DFT results

r2SCAN molecular dynamics gives a primary knock-on silicon atom in Si₂N₂O (sinoite structure, c < b < a, PKA bonded to 3 N and 1 O, 200-atom cell, 0 K, recoil along [-1 0.3 -0.33], 23° from the nearest bond direction, impact parameter 0.6 Å to the O atom 1.5 Å ahead) a farthest excursion of the struck atom (after a recoil of 35.7 eV) of 3.46 Å.